Simulation summary

Q: What does r2SCAN ΔSCF on r2SCAN+rVV10 geometries give for a C atom (bonded to H, N and 2 C; one of 2 alike) of intact adsorbed SiH3(NiPr2) on clean C54-TiSi2(001) (coverage 0.64 per nm²) (remark: not checked against measurements; the thin slab distorts; the surface is metastable, as it has a lower form; a bond of the surface opens; the hole is probably overscreened in this small cell; a charge-transfer final state, so the main line may lie higher)?
A: The core-level C 1s binding-energy shift (relative to C bonded to H, N and 2 C in gaseous SiH3(NiPr2), after adding the adsorbate-free surface's work function) is -1.45 eV and the final-state (screening) part of the C 1s shift (relative to C bonded to H, N and 2 C in gaseous SiH3(NiPr2), after adding the adsorbate-free surface's work function) is -1.46 eV.

Q: What does LAK on r2SCAN geometries give for a Zn atom (bonded to 4 O; 3.42 Å from the defect) at an O vacancy with one H 2.3 Å away (charge -1; as H on metal; the missing O was bonded to 2 Ga and 1 Zn; the metals nearest to the vacant site are Ga at 1.6 Å, Ga at 1.8 Å, Zn at 2.5 Å, Zn at 2.9 Å and Zn at 3.3 Å) in a-GaZnO (Ga:Zn = 1:5) (remark: such values missed their lab check; a learned potential made the glass; metals trap two of the electrons, and in HSE06 such forms are almost never as stable as charge +1)?
A: The nuclear quadrupole coupling constant C_Q of ⁶⁷Zn is 26.5 MHz.

Task: estimate the DFT-LDA result for the monoclinic polymorph of ZrO2 (space group P21/c) (clamped to the polar phase's (101) plane at -3% biaxial strain, in its own lowest orientation) (remark: not checked against measurements; the monoclinic phase is strongly distorted).
Answer: energy relative to the polar orthorhombic Pca2_1 film 3.6 meV per formula unit

Q: What does PW6B95-D3(BJ)//ωB97X-D3(BJ) give for the homogeneous gas-phase protolytic reaction between WOF4 and CH3CH2OH producing WO(CH3CH2O)F3 and HF (remark: the same calculation in ωB97M-V missed its lab check on transition metals' reaction enthalpies)?
A: The ΔH of reaction at 298 K is -3.9 kJ/mol.

Q: What does r²SCAN give for (Na, Ga)-codoped ZnO in the rocksalt structure (16.7% and 16.7% of cation sites, respectively) (stress-free, one quasi-random Zn32Na8Ga8O48 cell) (remark: not checked against measurements)?
A: The lattice parameter a is 4.288 Å.

Q: What does r2SCAN on HSE06 geometries give for a scandium substitutional on silicon complexed with a missing carbon atom in 4H-SiC [P63mc, hexagonal] (4H polytype, charge 0, spin 1/2, on the hexagonal site of C and the quasi-cubic site of Si, about Cs symmetry, nucleus: Sc with 4 C at 2.13 to 2.91 Å, part of the defect, 2.84 Å from the atom with the most spin)?
A: The ∫(ρ↑ − ρ↓) dV over the atom's Voronoi cell is 0.154 electrons.

Task: estimate the r2SCAN+rVV10 result for Mn_4 adsorbed on TMS-functionalized α-cristobalite SiO2(101) (2.4 O-TMS and 2.4 OH groups per nm²) (lowest form found, unreacted with the surface) (remark: this method missed its lab check; may include a change of the surface itself; an atom lies within the surface; rests on an intact structure that is metastable against reacting with the surface; its magnetic state differs between methods).
Answer: average binding energy per atom of the supported cluster, free-atom reference (positive = bound) 1.20 eV and fragmentation energy into adsorbed clusters of 2 and 2 atoms 2.17 eV

Task: estimate the DD-r2SCAN result for a fluorine substitutional on oxygen complexed with a silicon substitutional on yttrium in cubic Y2O3 [Ia-3, cubic] (in its lowest form at each charge) (remark: not checked against measurements).
Answer: lowest of the three principal elastic dipole components, charge +2, Fermi level pinned to the VBM (positive = lattice dilation) -13.8 eV, middle eigenvalue of the elastic dipole tensor, charge state +2, EF at the valence band maximum (positive for lattice expansion) -11.8 eV and highest principal component of the elastic dipole tensor, P_max (charge state +2, Fermi level at the valence band maximum, positive for expansion of the host) -8.7 eV

Q: What does r²SCAN give for Ga2O3 [R-3c, rhombohedral] (corundum-type structure, in shear on (0001) along [1-100], other stresses relaxed)?
A: The relative volume change at 15.8% shear strain is 2.2 %, the relative volume change at 17.5% shear strain is 2.8 %, the relative volume change at 21% shear strain is 4.3 %, the relative volume change at 24.5% shear strain is 5.9 % and the relative volume change at 28% shear strain is 7.8 %.

Task: estimate the GGA-PBEsol result for Ir_2 supported on the 0.5 ML (2×1) phase of O chemisorbed in the threefold hollows of Mo(110) (lowest form found, including any reaction with the surface) (remark: the same calculation in r2SCAN+rVV10 missed its lab check; may include a change of the surface itself; it reacts with the surface, and a lower structure may well be missing).
Answer: cluster binding energy per atom vs. separated adatoms on the surface (positive = bound) 0.22 eV

Task: estimate the r²SCAN result for an O atom (bonded to 1 In, 1 Ga and 2 Zn; 3.26 Å from the defect) at an O vacancy with one H 2.6 Å away (charge -1; as H on metal; the missing O was bonded to 3 In and 1 Zn; the metals nearest to the vacant site are In at 1.8 Å, Zn at 2.3 Å, In at 2.3 Å, In at 2.6 Å and Zn at 2.8 Å) in amorphous indium gallium zinc oxide with an atomic ratio of In:Ga:Zn = 2:1:3 (remark: such values missed their lab check; a learned potential made the glass; it may ionize in a larger cell; metals trap two of the electrons, and in HSE06 such forms are almost never as stable as charge +1).
Answer: C_Q(¹⁷O) 2.76 MHz and asymmetry ηQ of the quadrupole coupling tensor 0.79

Task: estimate the ωB97X-D3(BJ) result for gaseous TeCl(OSiMe3)⁺ (doublet, cation of: chloro(trimethylsiloxo)tellurium).
Answer: Te partial atomic charge (Hirshfeld) 0.83 e, Cl partial atomic charge (Hirshfeld) 0.04 e, Hirshfeld fragment charge of the OTMS group 0.13 e, spin population (Hirshfeld) of the tellurium atom 0.72, spin population (Hirshfeld) of the chlorine atom 0.10 and Hirshfeld (stockholder) spin population on the Me3SiO ligand 0.18

Task: estimate the HSE result for a nitrogen substitutional on oxygen complexed with a zirconium substitutional on aluminum in α-Al2O3 (charge +1, spin 1/2, about C1 symmetry, nucleus: O with 4 Al at 1.86 to 1.98 Å, 2.66 Å from the atom with the most spin).
Answer: principal component of A(¹⁷O) with the smallest absolute value -0.17 MHz, intermediate-magnitude principal value of the ¹⁷O hyperfine tensor -0.18 MHz, oxygen-17 hyperfine interaction tensor eigenvalue farthest from zero -11.5 MHz and core correction A1c to the ¹⁷O Fermi-contact hyperfine coupling 2.77 MHz

Task: estimate the PBEsol on r2SCAN geometries result for vacancy-mediated migration of potassium in AlRu [Pm-3m, cubic] (on Ru's site, paired with a vacancy of Ru, rich limits set by the pure elements or spontaneous vacancies, ignoring other compounds) (remark: the same calculation in r2SCAN missed its lab check; may not be converged with the cell's size; an upper bound; diffusion in real samples may be far faster).
Answer: Ea for diffusion, equilibrium cv, Ru-rich 3.68 eV and Ea for diffusion, equilibrium cv, Al-rich 2.42 eV

Task: estimate the r²SCAN result for (Li, P)-codoped AlN in the rocksalt structure (8.33% and 8.33% of cation sites, respectively) (stress-free, one quasi-random Al40Li4P4N48 cell) (remark: the same calculation in HSE06 missed its lab check).
Answer: calculated VBM–CBM gap (counting any defect levels) 2.92 eV

Q: What does r²SCAN give for brittle cleavage along a (100) sheet of Ni solutes occupying Ti lattice sites in TiN [Fm-3m, cubic] (2.79 Ni per nm² or 1 per 4 primitive cells of the plane, neutral cell, cut between atomic planes 2.12 Å apart, with Ti and N outermost on both sides, with Ni in the crystal before cleaving)?
A: The Ni Bader charge is 0.59 e, the shortest nickel-nitrogen distance is 1.909 Å and the dilation normal to the plane of the sheet is 0.03 Å.